First-principles data

near-interfacial O_i defect in an a-Al₂O₃/a-SiO₂ stack, site in a-Al₂O₃ at 2.0 Å from interface no. 1, coordinated by 3 Al in the +2 state and by 4 Al in the -2 state by TASK (remark: one site in one model; one charge is only metastable; the glass itself may hold the carrier; includes a wider rearrangement of the stack; not converged with the cell's size; an unsure charge correction; the same calculation in HSE06 missed its lab check) => E_t − E_v (-1/-2), a-Al₂O₃ -0.48 eV